Computed values

MnFe$_{4}$ (I4/m) / r2SCAN / ħω_p (intraband, unscreened): 5.74 eV / minimum Drude plasma frequency over polarization directions: 5.49 eV / first (lowest) plasmon energy: 7.05 eV / −ε$_{1}$/ε$_{2}$ at 633 nm: 0.06 / solar absorptance α$_{s}$ (opaque): 40 % / light transmittance τ$_{v}$ of a 10 nm layer: 28 %
InMo$_{6}$Se$_{8}$ Chevrel phase / r2SCAN / ħω_p (intraband, unscreened): 1.43 eV / minimum Drude plasma frequency over polarization directions: 1.38 eV / first (lowest) plasmon energy: 21.56 eV / solar absorptance α$_{s}$ (opaque): 61 % / light transmittance τ$_{v}$ of a 10 nm layer: 32 % / width of the hyperbolic frequency range: 0.00 eV
Ba$_{4}$Ag$_{3}$ (R$\bar{3}$m) / r2SCAN / ħω_p (intraband, unscreened): 2.82 eV / first (lowest) plasmon energy: 2.02 eV / width of the transparent region above the plasmon frequency: 0.00 eV / −ε$_{1}$/ε$_{2}$ at 633 nm: 0.36 / solar absorptance α$_{s}$ (opaque): 47 % / light transmittance τ$_{v}$ of a 10 nm layer: 56 %
Pt$_{2}$ZnGa$_{3}$ (Pmc2$_{1}$) / r2SCAN / ħω_p (intraband, unscreened): 4.99 eV / minimum Drude plasma frequency over polarization directions: 3.93 eV / first (lowest) plasmon energy: 16.92 eV / solar absorptance α$_{s}$ (opaque): 42 % / light transmittance τ$_{v}$ of a 10 nm layer: 21 % / width of the hyperbolic frequency range: 0.00 eV